Calculated properties

Crystal & Symmetry & System & Theory & Result \\
\hline
cesium mercury tin oxide Cs2HgSnO4 & I-4, tetragonal & - & r²SCAN+rVV10 & E_f -1.41 eV per atom \\
PtSr5C2S2 & Cmcm, orthorhombic & - & r²SCAN & E_f -1.12 eV per atom \\
chromium zirconium selenide Cr2ZrSe5 & C2/m, monoclinic & - & r²SCAN+rVV10 & E_f -1.08 eV per atom \\
magnesium bismuth iodide Mg2BiI & I-42d, tetragonal & (110) slab & r²SCAN+rVV10 & surface energy 0.35 J m-2 \\
copper gallium oxide CuGa3O5 & P4/nmm, tetragonal & - & r²SCAN & E_f -1.54 eV per atom \\
cerium yttrium protactinium oxide Ce2YPaO8 & I-4m2, tetragonal & - & r²SCAN & crystal density 7.67 g cm⁻³; decomposition energy (negative if stable) 1 meV per atom; cohesive energy (E_coh) 7.30 eV per atom \\
bismuth iron molybdenum oxide Bi14Fe12MoO42 & C2, monoclinic & - & HSE06 & computed direct band gap 2.68 eV \\
MgBeTe2 & Pna21 & - & r²SCAN+rVV10 & cell volume per atom 27.5 Å^3/atom \\
potassium iron nitride KFe4N4 & I4/m, tetragonal & - & r²SCAN & bulk modulus K 130 GPa \\
YNi9In2 & P4/mbm & - & r²SCAN & bulk modulus K 157 GPa \\
chromium niobium oxide Cr2NbO6 & Pbcn, orthorhombic & - & r²SCAN+U & crystal density 5.23 g cm⁻³; decomposition energy (negative if stable) 18 meV per atom; density of states at the Fermi energy 0.21 per eV per atom \\
intermetallic TaZn & P4/nmm, tetragonal & - & r²SCAN & net spin moment 0.00 Bohr magnetons per atom \\